Computed values

At the SCAN+rVV10 level, TaGe (Cmmm) shows a calculated band gap of 0.00 eV.